DFT results

[r2SCAN] AuBaO6Se2 [C2/c]: mean Bader effective charge Q_B of Ba = 1.71 e, mean Bader effective charge Q_B of Au = 0.90 e, mean Bader effective charge Q_B of Se = 2.02 e, mean Bader effective charge Q_B of O = -1.11 e
[r2SCAN] GaMnSe3 [Pnma]: mean Bader effective charge Q_B of Mn = 1.20 e, mean Bader effective charge Q_B of Ga = 1.06 e, mean Bader effective charge Q_B of Se = -0.75 e
[r2SCAN+rVV10] Al2O12Si4 [P-1]: mean Bader effective charge Q_B of Al = 2.61 e, mean Bader effective charge Q_B of Si = 3.35 e, mean Bader effective charge Q_B of O = -1.55 e
[r2SCAN] Au2Ca8Pd [Cm]: mean Bader effective charge Q_B of Ca = 1.09 e, mean Bader effective charge Q_B of Pd = -2.88 e, mean Bader effective charge Q_B of Au = -2.92 e
[r2SCAN] Fe2NbSc [P4/mmm]: mean Bader effective charge Q_B of Sc = 1.41 e, mean Bader effective charge Q_B of Nb = 0.79 e, mean Bader effective charge Q_B of Fe = -1.10 e
[r2SCAN] NiRh5Ir6 [Immm]: mean Bader effective charge Q_B of Ni = 0.35 e, mean Bader effective charge Q_B of Rh = 0.11 e, mean Bader effective charge Q_B of Ir = -0.15 e
[r2SCAN+U+rVV10] NaVI4 [P-1]: mean Bader effective charge Q_B of Na = 0.85 e, mean Bader effective charge Q_B of V = 1.43 e, mean Bader effective charge Q_B of I = -0.57 e
[r2SCAN+rVV10] C4H8Cl2O2Sn [P2_1/c]: mean Bader effective charge Q_B of Sn = 1.93 e, mean Bader effective charge Q_B of H = 0.08 e, mean Bader effective charge Q_B of C = 0.23 e, mean Bader effective charge Q_B of O = -1.28 e, mean Bader effective charge Q_B of Cl = -0.45 e
[r2SCAN+U] As2Co2O8Sr [P-1]: mean Bader effective charge Q_B of Sr = 1.71 e, mean Bader effective charge Q_B of Co = 1.43 e, mean Bader effective charge Q_B of As = 2.80 e, mean Bader effective charge Q_B of O = -1.27 e
[r2SCAN+U] CaFeLaO4 [I4mm]: mean Bader effective charge Q_B of Ca = 1.59 e, mean Bader effective charge Q_B of La = 2.12 e, mean Bader effective charge Q_B of Fe = 1.87 e, mean Bader effective charge Q_B of O = -1.39 e
[r2SCAN] Al2Pt3Sc [P6_3/mmc]: mean Bader effective charge Q_B of Sc = 1.74 e, mean Bader effective charge Q_B of Pt = -1.97 e, mean Bader effective charge Q_B of Al = 2.09 e
[r2SCAN] CoLaMg2Sr [P4/mmm]: mean Bader effective charge Q_B of Sr = 1.11 e, mean Bader effective charge Q_B of La = 0.75 e, mean Bader effective charge Q_B of Mg = 0.67 e, mean Bader effective charge Q_B of Co = -3.20 e